Simulation summary

r²SCAN predicts that a (010)-oriented surface of Ba$_2$YS$_3$ [C2/m] (12.6 Å film) has a surface energy of 0.94 J/m2.
r²SCAN predicts that the (110) surface of Ag3Br2Cl2 [P-1] (9.2 Å film) has a surface energy of 0.22 J/m2.
HSE06 predicts that a (11$\bar{2}$0)-oriented surface of InGa$_3$N$_2$Sb$_2$ [R3m] (3.8 Å film) (remark: doubtful: it includes the strain energy of another functional's geometry) has a surface energy of 0.01 J/m2.
SevenNet-l3i5 (machine-learned potential) gives a (010)-oriented surface of Fe$_5$Ni$_6$Cu [Cmmm] (5.3 Å film) a surface energy of 2.41 J/m2.
r²SCAN predicts that a (111)-oriented surface of L12 ScRh$_3$ (9.0 Å film) has a surface energy of 1.98 J/m2.
GGA-PBEsol gives the KLi2LuSb2(11-20) surface [#164] (6.9-Å-thick slab) a surface energy of 0.56 J/m2.
HSE06 predicts that a (100)-oriented surface of Au$_2$Cu$_2$Sn [P4/mbm] (3.5 Å film) (remark: doubtful: it includes the strain energy of another functional's geometry) has a surface energy of 0.90 J/m2.
GGA-PBEsol predicts that a (100)-oriented surface of SrAuGa$_2$Sn [Imm2] (8.7 Å film) has a surface energy of 0.80 J/m2.
HSE06 predicts that the (100) surface of YMnSiN [P4/nmm] (5.4 Å film) (remark: doubtful: it includes the strain energy of another functional's geometry) has a surface energy of 1.52 J/m2.
HSE12s gives a (0001)-oriented surface of Au$_2$AgZn$_4$ [R$\bar{3}$m] (20.7 Å film) (remark: doubtful: it includes the strain energy of another functional's geometry) a surface energy of 0.84 J/m2.
optB88-vdW gives a (110)-oriented surface of Rb$_2$LaOsO$_6$ [Fm$\bar{3}$m] (6.0 Å film) (remark: doubtful: it includes the strain energy of another functional's geometry) a surface energy of 0.96 J/m2.
r²SCAN predicts that a (001)-oriented surface of TiTa$_2$Ge$_6$ [C222] (13.5 Å film) has a surface energy of 2.02 J/m2.